DFT results

PBEsol predicts that La3RhC4 in No. 2 has a D(E) averaged from about 0.4 eV below to about 0.4 eV above EF of 0.340 states/eV per atom. PBEsol gives Mg substituting for Sc in Sc2Mn3Al in R-3m (1 in 8) a D(E) averaged from about 0.4 eV below to about 0.4 eV above EF of 0.984 states/eV per atom.